Calculated properties

With ωB97M-V//r²SCAN+rVV10, we obtain for the reaction O-H* + AlMe3 → O-AlMe2* + CH4 (first ligand exchange) on hydroxylated beta-Ga2O3 (010) surface with 5.8 terminal and 5.8 bridging OH groups per square nanometre (lateral cell area of 1.37 nm²) (remark: not checked against measurements) an adsorption energy before reaction (negative if bound) of -1.53 eV, an overall reaction energy, from separated reactants to separated products of -3.06 eV, an overall reaction energy at the best site found, separated reactants to separated products of -3.14 eV, an energy of the adsorbed products relative to the separated reactants, before desorption of -3.26 eV and an E_des (product) of 0.21 eV.
Calculations on the ligand transfer F* + SiCl(CH3)3 → Cl* + SiF(CH3)3, which hands Cl to a top Al atom (originally bonded to 2 O and 2 F) on am-Al2O3 with 7.2 F per nm² of surface (A = 1.11 nm² per surface cell) with HSE06-D3(BJ)//r²SCAN+rVV10 (remark: not checked against measurements; one patch of a glass that a learned potential made; the surface is metastable, as it has a lower form) yield an adsorption energy before reaction (negative if bound) of -0.93 eV, a net reaction energy including product desorption, relative to the separated reactants of -0.18 eV, a ΔE from separated reactants to adsorbed products, prior to desorption of -0.65 eV and a reaction energy of the product desorption step of 0.48 eV.
Calculations on the reaction O-Co(C5H5)* + iPrOH → O-Co(OiPr)* + CpH (co-reactant's ligand exchange; following O-H* + CoCp2 → O-Co(C5H5)* + CpH; the grafted Co is bonded to one O and one OH of the surface) on hydroxylated (101) surface of α-cristobalite SiO2, 4.9 OH nm⁻², all single silanols (lateral cell area of 1.63 nm²) with ωB97M-V//r²SCAN+rVV10 (remark: not checked against measurements; the reference surface isn't in its lowest form; the reference surface relaxed to a lower form) yield an adsorption energy before reaction (negative if bound) of -0.98 eV.
With r²SCAN+rVV10, we obtain for the ligand transfer F* + AlCl(CH3)2 → Cl* + AlF(CH3)2, which hands Cl to a top Si atom (originally bonded to 3 N and 1 F) on F/NH-terminated β-Si3N4(0001) (6.0 F/nm², 6.0 NH/nm²) (A = 1.50 nm² per surface cell) (remark: not checked against measurements) an adsorption energy before reaction (negative if bound) of -0.90 eV and a net reaction energy including product desorption, relative to the separated reactants of 0.44 eV.
Calculations on the etch step (*Ge)2(*GeCl)GeCl + HF(g) → (*Ge)2GeClF + *GeHCl (HF breaking the Ge-Ge dimer bond) on Cl-Ge(100) surface (2×1, 1 Cl on each dimer atom) (1.28 nm² slab model) with rev-vdW-DF2//r²SCAN+rVV10 (remark: not checked against measurements) yield a reactant adsorption energy (negative if bound) of -0.27 eV.
Calculations on the reaction H2O(g) → OH* + H* (dissociative adsorption; OH goes to the Sn atom and H to the Ge atom) at the two atoms of one dimer (bare Ge and bare Sn) on otherwise H-covered Ge(001)-2×1 (2.56 nm² cell) with HSE06-D3(BJ)//r²SCAN+rVV10 with a ωB97M-V cluster correction (remark: not checked against measurements) yield an adsorption energy before reaction (negative if bound) of -0.63 eV and a reaction energy ΔE, separated reactants → product of -1.07 eV.
With HSE06-D3(BJ)//r²SCAN+rVV10, we obtain for the reaction Al(CH3)3(g) → Al(CH3)2* + CH3* (dissociative adsorption) at the two atoms of one dimer (bare Si and bare Si) on otherwise H-saturated 3C-SiC(001)-2×1 slab (lateral cell area of 1.52 nm²) (remark: not checked against measurements) an adsorption energy before reaction (negative if bound) of -1.43 eV and a reaction energy ΔE, separated reactants → product of -3.72 eV.
Calculations on the reaction Si-H* + WCl5 → Si-WCl4* + HCl (ligand exchange on a hydrogen-ended surface) on Si(100)-2×1 slab with the dangling bond of every dimer atom saturated by one H (lateral cell size 1.18 nm²) with RPBE//r²SCAN+rVV10 (remark: not checked against measurements) yield a reactant adsorption energy (negative if bound) of 0.49 eV, an energy of the separated products relative to the separated reactants of 0.80 eV, a reaction energy ΔEr before product desorption, referenced to the separated reactants of 1.40 eV and an energy cost of releasing the product molecule from the surface into the gas phase of -0.60 eV.